{"compound": "InB2P2As", "space_group": "P3m1, no. 156", "method": "HSE06", "remark": "doubtful", "computed band gap [eV]": 0.23}
{"compound": "ThFr2I6 (10-10)", "space_group": "P-3m1, no. 164", "system": "t_film = 14.5 Å", "method": "HSE06", "computed band gap [eV]": 4.17}
{"compound": "AlNaSe2", "space_group": "I4/mcm, no. 140", "method": "evGW0@PBEsol", "computed band gap [eV]": 3.61}
{"compound": "Co4Ir3", "space_group": "P-1, no. 2", "method": "HSE06", "computed band gap [eV]": 0.00}
{"compound": "SnSiS2Se2", "space_group": "P1", "method": "r2SCAN+D3(BJ)", "computed band gap [eV]": 0.52}
{"compound": "BaLa2SnO6", "space_group": "P21/c", "method": "HISS", "computed band gap [eV]": 5.86}
{"compound": "BiOsSe (010)", "space_group": "P2_1/c, no. 14", "system": "t_film = 12.8 Å", "method": "HISS", "computed band gap [eV]": 0.54}
{"compound": "Al3Zn2Y3 (010)", "space_group": "Cmcm, no. 63", "system": "t_film = 10.5 Å", "method": "HSEsol", "computed band gap [eV]": 0.00}